DFT results

Formula & System & Theory & Remark & E$_{bind}$ to an adjacent Ni vacancy (> 0 for attraction) [eV] \\
\hline
Zr on Ni's site in amorphous Ni50Ta50 & mean over sites & PBEsol on r2SCAN geometries & not checked against measurements; a learned potential made the glass; some hops differ from the host atom's; only 1 site gave a value; sites were chosen for an easy hop of the host's atom & 0.04 \\